Calculated properties

Task: estimate the HSE06@PBE result for a sheet of In3GaSe2S2 in Pm (1 layer) (remark: doubtful).
Answer: electron affinity 4.24 eV

Q: What does r²SCAN+D3(BJ) give for a free-standing 2D crystal of ordered MoSe0.5S1.5 in Pm (3 layers) (remark: doubtful)?
A: The electron affinity is 5.05 eV.

Task: estimate the r²SCAN result for the (010) surface of Mg5CdS6 in C2/m (5.5 Å film).
Answer: electron affinity 3.73 eV

Q: What does r²SCAN give for the (10-10) surface of FrRb2Br3 in P-3m1 (8.6 Å film)?
A: The electron affinity is 1.45 eV.